DFT results

formula  space group  case  theory  remark  result
Zr2Be17  R-3m  r2SCAN structure  r2SCAN + SOC + Boltzmann transport with a constant mean free path  not checked against measurements  transverse orbital magnetoresistance Δρ/ρ (averaged over three axes, with field times mean free path at 100 T nm) 3.3 %; transverse orbital magnetoresistance Δρ/ρ (averaged over three axes, with field times mean free path at 1000 T nm) 67 %; longitudinal orbital magnetoresistance Δρ/ρ (averaged over three axes, with field times mean free path at 100 T nm) 1.9 %; longitudinal orbital magnetoresistance Δρ/ρ (averaged over three axes, with field times mean free path at 1000 T nm) 30 %
reaction MoHCp2* → MoH(Cp)* + (Cp)* on Si-terminated Mo3Si(110)  -  -  r2SCAN+rVV10//rev-vdW-DF2  the same calculation in rev-vdW-DF2 missed its lab check  activation barrier from the adsorbed reactant 0.20 eV
gaseous RuH3⁻  -  singlet, anion of: ruthenium trihydride  ωB97X-D3(BJ)  a ground state's spin is unsure  harmonic wavenumber (mode 1 of 6 in ascending order) 500 cm-1; harmonic wavenumber (mode 2 of 6 in ascending order) 500 cm-1; harmonic wavenumber (mode 3 of 6 in ascending order) 703 cm-1; harmonic wavenumber (mode 4 of 6 in ascending order) 1842 cm-1; harmonic wavenumber (mode 5 of 6 in ascending order) 1842 cm-1; harmonic wavenumber (mode 6 of 6 in ascending order) 1930 cm-1
first intermediate in the aqueous cleavage of the Ge-Si bond of Ge(SiH3)F2-SiH3 (a cluster model of SiGe) by F⁻  -  3 further explicit waters, etchant at 1 mol/L, associative path; at this point: adduct  ωB97M-V/SMD//B3LYP-D4  -  Ge-Si Wiberg bond order (bond to the leaving group) 0.94; intrinsic atomic orbital charge on the central Ge 0.96 e; intrinsic atomic orbital charge on the leaving Si 0.42 e
O vacancy near the amorphous-Al₂O₃/bixbyite-In₂O₃(001) interface  -  2.4 Å into the bixbyite In2O3 from interface 1, at a site bonded to 4 In, Fermi level at the VBM of bixbyite In2O3, against O2 molecules  r²SCAN  one site in one model; not checked against measurements  formation energy (charge +2) 0.25 eV; formation energy (charge +1) 2.31 eV; formation energy (charge 0) 4.18 eV
silicon (Si)  -  Pt_Si-Al_Si pair, charge 0, spin 1/2, about C1 symmetry, nucleus: Si with 4 Si at 2.34 to 2.35 Å, 6.12 Å from the atom with the most spin, mean of 2 alike  r2SCAN on HSE06 geometries  the isotropic part lacks core polarization  isotropic ²⁹Si hyperfine coupling a -24.3 MHz; axial ²⁹Si hyperfine coupling b (A∥ = a + 2b) -4.73 MHz
isolated system of one neutral nickel atom and one neutral tungsten atom  -  lowest electronic state found, relative to the separated-atom limit  scalar-relativistic r2SCAN  not checked against measurements  interaction energy (0.8 Å apart) 397.5 eV; interaction energy (0.9 Å apart) 229.1 eV
amorphous HfAl2O5  -  reaction Al-O + NH3 → Al-NH2 + H-O of one molecule with one Al-O bond, at one 1.85 Å bond picked as typical, with the attacked Al bonded to 5 O, and the leaving O to 3 Al at angles of 100° and 131° to the bond  PBE0-D3(BJ) on r2SCAN+rVV10 geometries  barely checked against measurements; a learned potential made the glass; other bonds change too; probably about 0.2 eV too low, to judge by coupled cluster on molecules; the search is unsure in glasses with a metal; includes the molecule's move from another atom, where it may react more easily  activation barrier (from the molecule's lowest state beside the bond) 1.75 eV
gaseous [ZnCl2]2  -  name: zinc dichloride dimer  ωB97X-D3(BJ)  -  Zn-Zn distance 3.095 Å; shortest Zn-Cl distance 2.109 Å
the reaction Si2Cl6* → SiCl2SiCl3* + Cl* on Si-terminated tetragonal MoSi2(112) precovered with 9.7 O per nm²  -  1.24 nm² cell  RPBE//rev-vdW-DF2  not checked against measurements; the surface itself rearranges; the layer rearranges into a lower form than its reference; the layer has a lower arrangement that the search missed; the search may have missed a lower arrangement of the layer; may include a further rebuilding of the surface  reaction energy (each species adsorbed separately) -0.90 eV
Br on N's site in free-standing monolayer h-BN  -  -  rev-vdW-DF2  the conduction band edge is a weakly bound state; such values missed their lab check  transition level below conduction band (+2/+1) 5.42 eV; transition level below conduction band (+1/0) 4.84 eV; transition level below conduction band (0/-1) -0.03 eV
an extra N atom in amorphous Ti42Si8N50  -  mean over cells, without zero-point energy  PBEsol on rescaled r2SCAN geometries  not checked against measurements; the glass itself settled at a site, which makes this unsure; a most stable site has a host atom moved to another place, and a lower one may have been missed; exchange with the host's own atoms wasn't searched, and may be easier; for H in metallic glasses such barriers are mostly above the measured ones; a learned potential made the glass  activation energy of diffusion 3.10 eV
D022 NbAl3  I4/mmm  -  rev-vdW-DF2  -  shortest Al-Al distance 2.716 Å; shortest Al-Nb distance 2.716 Å
the reaction CH3C(CH2)CHC(CH3)CH2O* + O* → CH3C(CH)CHC(CH3)CH2O* + OH* on Ru(10-11)  -  -  RPBE//rev-vdW-DF2  not checked against measurements  reaction energy (each species adsorbed separately) 0.15 eV
monoclinic (P21/c) ZrO2 with S on 6.25% of the anion sites  -  Zr₃₂O₆₀S₄ supercell, zero stress  r2SCAN+rVV10  not checked against measurements  theoretical band gap (counting any defect levels) 2.59 eV
the aqueous cleavage of the Si-O bond of Si(OH)-O at a bridgehead of the cage Si(OSiH2O)3SiH (a cluster model of SiO2) by acid hydrolysis with H3O⁺  -  3 further explicit waters, etchant at 1 mol/L, associative path  ωB97M-V/SMD//B3LYP-D4  this method missed its lab check; probably too high, as the hydronium must stay beside the bond  electronic energy of the product complex relative to the separated reactants -30.5 kJ/mol